a C vacancy near the interface of SiO2 on 4H-SiC(11-20), 0.7 Å into the 4H-SiC from interface 1, at a site bonded to 4 Si
functional: TASK
remark: one site in one model; the defect moves or rebonds away from this site; includes a wider rearrangement of the stack; the same calculation in HSE06 missed its lab check
spacing of the (q/q−1) and (q+1/q) charge transition levels, U_eff = ε(q/q−1) − ε(q+1/q), at q = 0: 2.28 eV
spacing of the (q/q−1) and (q+1/q) charge transition levels, U_eff = ε(q/q−1) − ε(q+1/q), at q = -1: 0.30 eV